First-principles data

Formula  Functional  Result
tetragonal calcium peroxide (001)/tetragonal barium triselenide (001) junction  r2SCAN+rVV10  work of separation 0.276 J/m²; shortest distance across 3.04 Å; interface dipole 0.167 eV
I-42m V3S(110) on I-42d MgSiAs2(110)  r2SCAN+rVV10  shortest distance across 2.47 Å; interface dipole -0.837 eV